Simulation summary

| compound | case | method | remark | defect level (+1/0) above the valence band edge of monolayer MoS$_{2}$ [eV] |
|---|---|---|---|---|
| an O vacancy near the interface of amorphous Al2O3 on monolayer MoS2 | 6.3 Å into the amorphous Al2O3 from interface 2, at a site bonded to 3 Al | TASK | one site in one model; one charge is only metastable; includes a wider rearrangement of the stack; not converged with the cell's size; an unsure charge correction; the same calculation in HSE06 missed its lab check | 2.21 |